Calculated properties

- HgAg2SiTe3Se (space group Cm): r²SCAN+rVV10 mass per unit volume 6.42 g/cm^3, E_hull (compound itself excluded from the hull) 45 meV per atom, crystal binding energy relative to isolated atoms 2.91 eV atom⁻¹
- GaScO3 (space group P63cm): PBE0 calculated direct gap Eg^dir 5.80 eV, mass per unit volume 4.98 g/cm^3
- alpha-Li3N: r²SCAN mass per unit volume 1.33 g/cm^3, E_hull (compound itself excluded from the hull) -252 meV per atom, crystal binding energy relative to isolated atoms 2.83 eV atom⁻¹; vs experiment: density 1.28 g/cm³
- NiMg3O4 (space group Pm-3m), transition: Néel: HSE06 fit to orders, Monte Carlo Néel temperature TN from a fit to HSE06 energies of magnetic orderings 338 K
- zinc-blende CdS (space group F-43m): HSE06 calculated electronic band gap 2.1 eV; vs experiment: band gap 2.5 eV (β, zincblende)
- FeSbO4 (space group I41md): r²SCAN αV/3 at 300 K (r2SCAN, full QHA) 4.9 ppm/°C, fraction of the positive contribution to thermal expansion canceled by modes with negative Grüneisen parameters at 300 K (r2SCAN) 4 %
- NiSeO4 (space group Cmcm): r²SCAN+U bulk elastic modulus 83 GPa
- Al7YN8 (space group Cm): r²SCAN mass per unit volume 3.59 g/cm^3, E_hull (compound itself excluded from the hull) 152 meV per atom, crystal binding energy relative to isolated atoms 5.74 eV atom⁻¹
- Na5IO6 (space group C2/m): diffusion Monte Carlo on cohesion (with LDA's fixed nodes) diffusion Monte Carlo cohesive energy 3.37 eV atom⁻¹
- Al2Mn2HoC (space group P4/mmm): r²SCAN bulk elastic modulus 138 GPa
- IrFe2Si (space group F-43m): r²SCAN mean atomic volume 12 Å^3/atom
- Ag2ZrTeO6 (space group R-3): r²SCAN+rVV10 magnetic moment per atom 0.0 Bohr magnetons per atom